DFT results

Compound  System  Method  Remark  Result
NiAl (CsCl structure) Σ3 (111)[1-10] STGB containing P substituted for Ni  1.76 solute atoms per nm²  PBEsol + Landauer transport  the same calculation in r2SCAN missed its lab check on pure metals' clean boundaries; may not be converged  specific resistance added to the clean boundary's 0.299 fΩ m²; specific resistance 0.978 fΩ m²; mean electron reflection probability 51.4 %; Landauer conductance per area 0.5258 ×10¹⁵ S/m²
interstitial C at the 104° (2 -3 5)/(-1 0 -1) asymmetric grain boundary in MnP-type NiSi  site ranked 18 of 147 from the most stable by a learned potential, 0.79 solute atoms per nm²  PBEsol + Landauer transport  the same calculation in r2SCAN missed its lab check on pure metals' clean boundaries; may depend on the cell's size; may not be converged  specific resistance added to the clean boundary's 0.1 fΩ m²; specific resistance 1.95 fΩ m²; mean electron reflection probability (incident from the (2 -3 5) grain) 52.4 %; mean electron reflection probability (incident from the (-1 0 -1) grain) 56.0 %; Landauer conductance per area 0.2779 ×10¹⁵ S/m²
interstitial C at the asymmetric 53° GB in hexagonal close-packed Ru with boundary planes (12 -10 -2 3)/(-4 -6 10 13)  site ranked 77 of 123 from the most stable by a learned potential, 0.77 solute atoms per nm²  LAK + Landauer transport  the same calculation in r2SCAN missed its lab check on pure metals' clean boundaries  specific resistance added to the clean boundary's 0.039 fΩ m²; specific resistance 0.834 fΩ m²; mean electron reflection probability (incident from the (12 -10 -2 3) grain) 53.5 %; mean electron reflection probability (incident from the (-4 -6 10 13) grain) 60.5 %; Landauer conductance per area 0.6832 ×10¹⁵ S/m²
P solute at the bcc Mo Σ13 (431)[-111] STGB  substituting for Mo, 3.95 solute atoms per nm²  PBEsol + Landauer transport  the same calculation in r2SCAN missed its lab check on pure metals' clean boundaries; the solute changed the boundary's structure; may not be converged  specific resistance added to the clean boundary's 0.149 fΩ m²; specific resistance 0.920 fΩ m²; mean electron reflection probability 53.0 %; Landauer conductance per area 0.5761 ×10¹⁵ S/m²
fcc Rh Σ11 (113)[1-10] symmetric tilt GB with Si at the boundary  substituting for Rh, 8.35 solute atoms per nm²  PBEsol + Landauer transport  the same calculation in r2SCAN missed its lab check on pure metals' clean boundaries; the solute changed the boundary's structure; may not be converged  specific resistance added to the clean boundary's 0.33 fΩ m²; specific resistance 0.531 fΩ m²; mean electron reflection probability 55.4 %; Landauer conductance per area 1.044 ×10¹⁵ S/m²
S solute at the Σ13(510)[001] symmetric tilt grain boundary of fcc Cu  substituting for Cu, 3.07 solute atoms per nm²  r2SCAN + Landauer transport  this method missed its lab check on pure metals' clean boundaries; may not be converged  specific resistance added to the clean boundary's 0.34 fΩ m²; specific resistance 0.453 fΩ m²; mean electron reflection probability 33.8 %; Landauer conductance per area 0.7474 ×10¹⁵ S/m²
interstitial C at the (211) twin boundary in θ-CuAl2  2.71 solute atoms per nm²  PBEsol + Landauer transport  the same calculation in r2SCAN missed its lab check on pure metals' clean boundaries; may include another fault beside the boundary; the solute changed the boundary's structure; may not be converged  specific resistance added to the clean boundary's 0.174 fΩ m²; specific resistance 1.04 fΩ m²; mean electron reflection probability 50.7 %; Landauer conductance per area 0.4867 ×10¹⁵ S/m²
RuAl (CsCl structure) Σ3 (112)[1-10] STGB containing Ag substituted for Al  2.29 solute atoms per nm²  r2SCAN + Landauer transport  this method missed its lab check on pure metals' clean boundaries; a lower, rearranged form isn't counted; may not be converged  specific resistance added to the clean boundary's 0.209 fΩ m²; specific resistance 0.864 fΩ m²; mean electron reflection probability 54.2 %; Landauer conductance per area 0.6266 ×10¹⁵ S/m²